1. AuICl$_{6}$ (space group P$\bar{1}$): HSE06 hybrid DFT computed band-gap energy 1.61 eV